Within WC, Pt2ReGa [Fm-3m] (at the lattice parameters of Pt2MnGa) is found to have a density of states within about 0.2 eV of the Fermi level of 1.089 states/eV per atom, a mean Fermi velocity of 3.012 10⁵ m/s and a largest spin moment on one atom of 0.000 μB.
Within r2SCAN, famatinite Cu3SbS4 [I-42m] (remark: doubtful) is found to have a density of states within about 0.2 eV of the Fermi level of 0.134 states/eV per atom.
Within PBEsol, GdNi5 [P6/mmm] (uniaxial strain ε = -3% along [11-20]) is found to have a density of states within about 0.2 eV of the Fermi level of 1.097 states/eV per atom, a spin polarisation near the Fermi level of -12.80 %, a largest spin moment on one atom of 6.861 μB, an energy relative to the unstrained cell of 7.482 meV/atom and a uniaxial stress, positive in tension of -6.148 GPa.
delta′-Ti2N [I4_1/amd] was studied in PBEsol, where its density of states within about 0.2 eV of the Fermi level equals 0.414 states/eV per atom.
IrAg2CuAl2 [P-4m2] was studied in LDA, where its density of states within about 0.2 eV of the Fermi level equals 0.332 states/eV per atom.
Within r2SCAN, NiW [P4/mmm] is found to have a density of states within about 0.2 eV of the Fermi level of 0.852 states/eV per atom and a mean Fermi velocity of 4.377 10⁵ m/s.
AgIn2 [I4/mmm] was studied in RPBE, where its density of states within about 0.2 eV of the Fermi level equals 0.444 states/eV per atom and its mean Fermi velocity equals 10.84 10⁵ m/s.
La2AlAs3 [P-6m2] (at 0.5 GPa) was studied in PBE, where its density of states within about 0.2 eV of the Fermi level equals 0.438 states/eV per atom.
Within r2SCAN+rVV10, WMoO2S2 [P-6m2] is found to have a density of states within about 0.2 eV of the Fermi level of 0.110 states/eV per atom.
A sheet of ZrSnSe4 (-0.5% uniaxial strain along a shortest lattice vector) was studied in PBEsol, where its density of states within about 0.2 eV of the Fermi level equals 0.196 states/eV per atom, its energy relative to the unstrained cell equals 0.113 meV/atom and its uniaxial stress, positive in tension equals -0.229 N/m.
C15 HfV2 [Fd-3m] was studied in AM05, where its density of states within about 0.2 eV of the Fermi level equals 2.138 states/eV per atom.
Within PBEsol, Ba6In2NF [Fm-3m] is found to have a density of states within about 0.2 eV of the Fermi level of 0.914 states/eV per atom.